| Formula | Case | Method | Remark | Result |
|---|---|---|---|---|
| gaseous WF3Cl | name: chlorotrifluorotungsten | ωB97M-V//ωB97X-D3(BJ) | a ground state's spin is unsure | energy of the relaxed cation relative to the cation at the neutral geometry -0.90 eV; E(anion//anion) − E(anion//neutral) -0.67 eV |
| gaseous SnMe(OH) | name: hydroxo(methyl)tin | ωB97M-V//ωB97X-D3(BJ) | - | energy of the relaxed cation relative to the cation at the neutral geometry -0.25 eV; E(anion//anion) − E(anion//neutral) -0.11 eV |
| gaseous Fe(C4H6)(CO) | name: (butadiene)(carbonyl)iron | ωB97M-V//ωB97X-D3(BJ) | spin-contaminated | energy of the relaxed cation relative to the cation at the neutral geometry -0.59 eV; E(anion//anion) − E(anion//neutral) -0.40 eV |
| gaseous SiI3 | name: triiodosilyl radical | ωB97M-V//ωB97X-D3(BJ) | - | energy of the relaxed cation relative to the cation at the neutral geometry -0.88 eV; E(anion//anion) − E(anion//neutral) -0.91 eV |
| gaseous MoO2(NH2) | name: amidodioxomolybdenum | ωB97M-V//ωB97X-D3(BJ) | - | energy of the relaxed cation relative to the cation at the neutral geometry -0.32 eV; E(anion//anion) − E(anion//neutral) -0.15 eV |
| gaseous SnMe3(OAc) | name: (acetato)trimethyltin | ωB97M-V//ωB97X-D3(BJ) | - | energy of the relaxed cation relative to the cation at the neutral geometry -1.34 eV |
| gaseous Rh(CO)(NH3) | name: ammine(carbonyl)rhodium | ωB97M-V//ωB97X-D3(BJ) | a ground state's spin is unsure | energy of the relaxed cation relative to the cation at the neutral geometry -0.20 eV |
| gaseous InBr3(OMe2) | name: tribromo(dimethyl ether)indium | ωB97M-V//ωB97X-D3(BJ) | - | energy of the relaxed cation relative to the cation at the neutral geometry -0.91 eV; E$_{anion}$(relaxed, weakly bound fragments) − E$_{anion}$(neutral geometry) -1.24 eV |
| gaseous SiMe2(OEt)2 | name: diethoxydimethylsilane | ωB97M-V//ωB97X-D3(BJ) | - | energy of the relaxed cation relative to the cation at the neutral geometry -0.69 eV |
| gaseous Hf(CF3)Cl3 | name: trichloro(trifluoromethyl)hafnium | ωB97M-V//ωB97X-D3(BJ) | - | energy change of the cation on relaxation from the neutral geometry (with rearrangement) -1.53 eV; E(anion//anion) − E(anion//neutral) -0.53 eV |
| gaseous Zr(CF3)(OMe)3 | name: trimethoxo(trifluoromethyl)zirconium | ωB97M-V//ωB97X-D3(BJ) | - | energy change of the cation on relaxation from the neutral geometry (with rearrangement) -1.27 eV |
| gaseous Zn(allyl)2 | name: bis(allyl)zinc | ωB97M-V//ωB97X-D3(BJ) | - | energy of the relaxed cation relative to the cation at the neutral geometry -0.46 eV |
| gaseous SiF2(NMe2) | name: (dimethylamido)difluorosilicon | ωB97M-V//ωB97X-D3(BJ) | - | energy of the relaxed cation relative to the cation at the neutral geometry -1.21 eV; E(anion//anion) − E(anion//neutral) -0.85 eV |
| gaseous SnH2(iPr) | name: dihydrido(isopropyl)tin | ωB97M-V//ωB97X-D3(BJ) | - | energy of the relaxed cation relative to the cation at the neutral geometry -0.76 eV; E(anion//anion) − E(anion//neutral) -0.54 eV |
| gaseous InMe2(NH3) | name: amminedimethylindium | ωB97M-V//ωB97X-D3(BJ) | - | energy of the relaxed cation relative to the cation at the neutral geometry -1.07 eV; E$_{anion}$(relaxed, weakly bound fragments) − E$_{anion}$(neutral geometry) -0.50 eV |
| gaseous GaHMe | name: hydrido(methyl)gallium | ωB97M-V//ωB97X-D3(BJ) | - | energy of the relaxed cation relative to the cation at the neutral geometry -1.10 eV; E(anion//anion) − E(anion//neutral) -0.39 eV |
| gaseous SnOBr | name: bromooxotin | ωB97M-V//ωB97X-D3(BJ) | - | energy change of the cation on relaxation from the neutral geometry (with rearrangement) -1.79 eV; E(anion//anion) − E(anion//neutral) -0.47 eV |
| gaseous CF4 | name: carbon tetrafluoride | ωB97M-V//ωB97X-D3(BJ) | - | cation relaxation energy, E(relaxed) − E(at neutral geometry), for a cation in loosely bound fragments -1.41 eV |
| gaseous AsCl2 | name: arsenic dichloride | ωB97M-V//ωB97X-D3(BJ) | - | energy of the relaxed cation relative to the cation at the neutral geometry -0.15 eV |
| gaseous NiOF | name: fluorooxonickel | ωB97M-V//ωB97X-D3(BJ) | a ground state's spin is unsure | energy of the relaxed cation relative to the cation at the neutral geometry -0.45 eV |
| gaseous ScCl3(NCMe) | name: (acetonitrile)trichloroscandium | ωB97M-V//ωB97X-D3(BJ) | - | energy of the relaxed cation relative to the cation at the neutral geometry -0.84 eV; E(anion//anion) − E(anion//neutral) -1.06 eV |
| gaseous RhBr2 | name: rhodium dibromide | ωB97M-V//ωB97X-D3(BJ) | a ground state's spin is unsure | energy of the relaxed cation relative to the cation at the neutral geometry -0.21 eV |
| gaseous BMe3 | name: trimethylborane | ωB97M-V//ωB97X-D3(BJ) | - | energy of the relaxed cation relative to the cation at the neutral geometry -0.94 eV |
| gaseous Si(vinyl)Cl | name: chloro(vinyl)silicon | ωB97M-V//ωB97X-D3(BJ) | - | energy of the relaxed cation relative to the cation at the neutral geometry -0.43 eV; E(anion//anion) − E(anion//neutral) -0.25 eV |
| gaseous Ir(hfac)(CO)2 | name: dicarbonyl(hexafluoroacetylacetonato)iridium | ωB97M-V//ωB97X-D3(BJ) | - | energy of the relaxed cation relative to the cation at the neutral geometry -0.25 eV; E(anion//anion) − E(anion//neutral) -0.36 eV |
| gaseous GeH3(NH2) | name: aminogermane | ωB97M-V//ωB97X-D3(BJ) | - | energy of the relaxed cation relative to the cation at the neutral geometry -0.69 eV |
| gaseous TaMeCl2 | name: dichloro(methyl)tantalum | ωB97M-V//ωB97X-D3(BJ) | a ground state's spin is unsure | energy of the relaxed cation relative to the cation at the neutral geometry -0.34 eV; E(anion//anion) − E(anion//neutral) -0.09 eV |
| gaseous SnFCl2 | name: dichlorofluorotin | ωB97M-V//ωB97X-D3(BJ) | - | energy of the relaxed cation relative to the cation at the neutral geometry -1.01 eV; E(anion//anion) − E(anion//neutral) -0.74 eV |
| gaseous Hf(OiPr) | name: isopropoxohafnium | ωB97M-V//ωB97X-D3(BJ) | spin-contaminated | energy of the relaxed cation relative to the cation at the neutral geometry -0.21 eV |
| gaseous AlCl2(SH) | name: dichloro(sulfanyl)aluminium | ωB97M-V//ωB97X-D3(BJ) | - | energy of the relaxed cation relative to the cation at the neutral geometry -0.49 eV |
| gaseous TaO(NH2)2 | name: diamidooxotantalum | ωB97M-V//ωB97X-D3(BJ) | - | energy of the relaxed cation relative to the cation at the neutral geometry -0.46 eV; E(anion//anion) − E(anion//neutral) -0.03 eV |
| gaseous V(NH2)4 | name: tetraamidovanadium | ωB97M-V//ωB97X-D3(BJ) | - | energy of the relaxed cation relative to the cation at the neutral geometry -0.73 eV |